First-principles data

monoclinic AlScSi2O7 (C2, No. 5), -1.5% biaxial strain in the (100) plane; SevenNet-l3i5 (machine-learned potential); strain energy per atom: 3.672 meV atom⁻¹; average in-plane stress (tensile positive): -3.675 GPa
tetragonal Sc2YN3 (I4/mmm, No. 139), +0.8% biaxial strain in the (001) plane; rev-vdW-DF2; strain energy per atom: 1.916 meV atom⁻¹; average in-plane stress (tensile positive): 3.040 GPa
rhombohedral scandium aluminate (R32, No. 155), +2.4% uniaxial strain along [0001]; PET-OMat-S (machine-learned potential); strain energy per atom: 4.739 meV atom⁻¹; uniaxial tensile stress (negative in compression): 6.176 GPa
tetragonal PbMg (P4/mmm, No. 123), +3.6% biaxial strain in the (001) plane; DFT (LDA) (remark: doubtful); strain energy per atom: 4.742 meV atom⁻¹
tetragonal ordered GaP0.5Sb0.5 (P-4m2, No. 115), +1% biaxial strain in the (001) plane; PBE+D3(BJ); strain energy per atom: 1.554 meV atom⁻¹; average in-plane stress (tensile positive): 1.014 GPa
monoclinic cadmium metastannate (C2/m, No. 12), -1.2% biaxial strain in the (001) plane; MACE-MPA-0 (machine-learned potential); strain energy per atom: 1.774 meV atom⁻¹; average in-plane stress (tensile positive): -1.576 GPa
orthorhombic NbTiO4 (Pmma, No. 51), -1.5% uniaxial strain along [010]; MACE-MPA-0 (machine-learned potential); strain energy per atom: 0.575 meV atom⁻¹; uniaxial tensile stress (negative in compression): -0.639 GPa
cristobalite-type BAsO4 (I-4), +3% biaxial strain in the (001) plane; DFT (PBEsol); strain energy per atom: 3.910 meV atom⁻¹; average in-plane stress (tensile positive): 1.939 GPa